Crystal; Symmetry; Method; Result
Na2HgO2; I4/mmm, #139; hybrid DFT (HSE06); ε(0) 6.7
Sr3WO6 (tristrontium tungstate); R-3, #148; DFT (r2SCAN); average volume per atom 14.9 Å³ per atom
TcSn2; I4/mcm, #140; DFT-PBE; average volume per atom 20.4 Å³ per atom
SrCd2As2; P-3m1, #164; r2SCAN+rVV10; theoretical band-gap energy 0.69 eV
AcTaSiO6; P312, #149; DFT (r2SCAN); E_f -3.27 eV/atom
PdTa2Se6; C2/m; DFT-PBEsol; average volume per atom 21.9 Å³ per atom
Zr2TaCN2; P-3m1, #164; DFT (r2SCAN); E_f -1.35 eV/atom
Sr2Mg2Rh; P21/m; DFT-PBEsol; E_f -0.24 eV/atom